Calculated properties

Formula; Space group; Method; Result
PbCa₃Se₄; P4/mmm, tetragonal; GGA-PBEsol; calculated band gap 0.93 eV
Be₂Si₂P₃Sb; C2, monoclinic; SCAN+rVV10; hole mass (harmonic mean over directions) 0.296 m_e